First-principles data

Formula & Space group & Case & Method & Remark & Energy of substitution [eV] \\
\hline
HfO$_{8}$Ti$_{2}$Zr & Pmm2 & F on the O site (site 4 of 8), 1 in 16 & r²SCAN & doubtful: it includes the strain energy of another functional's geometry & 0.20 \\
Nb6AlAs & Pm-3 & Ge substituting for As, 1 in 4 & rev-vdW-DF2 & doubtful: it includes the strain energy of another functional's geometry & 0.49 \\
Y$_{2}$CH$_{2}$ & P$\bar{3}$m1 & Si on the C site, 1 in 6 & vdW-DF-C09 & doubtful: it includes the strain energy of another functional's geometry & 0.86 \\
Au$_{2}$Ge$_{2}$MgTi & R3m & Si on the Ge site (10-fold site), 1 in 8 & LDA & doubtful: it includes the strain energy of another functional's geometry & 0.01 \\
Al$_{3}$Pd$_{2}$ & C2/m & Au on the Pd site, under -1.5% of biaxial strain in the (11-20) plane, 1 in 12 & revPBE & doubtful: it includes the strain energy of another functional's geometry & 0.90 \\
KMgP & Cmme & Ca on the K site, under -4.5% of biaxial strain in the (110) plane (on the ordered crystal's own axes), 1 in 8 & GGA-PBE & doubtful: it includes the strain energy of another functional's geometry & 0.70 \\
ordered Si$_{2.5}$Ge$_{1.5}$C & Cm & Ga on the Si site (site 3 of 5), 1 in 15 & PET-OMAD-S (machine-learned potential) & - & 0.20 \\
Ga5AlAs6 & P3m1 & Hg substituting for Ga (site 5 of 5), 1 in 15 & r²SCAN & - & 1.77 \\